First-principles data

Compound  Space group  Case  Theory  E_vac − EF [eV]
BaNiS2  P4/nmm  (100) surface, 4.4 Å film  GGA-PBE  3.7
HfWN2  P-6m2  (11-20) surface, 8.8 Å film  revPBE  3.7
orthorhombic SbVTe4(100)  Pmn21  t_film = 7.2 Å  GGA-PBEsol  4.7
MoFe2B4  Immm  (001) surface, 18.8 Å film  GGA-PBEsol  4.7